DFT results

Mo3Nb7 (C2/m), on the lattice of Ta3Nb7 by r²SCAN+rVV10 -> computed E_gap 0.00 eV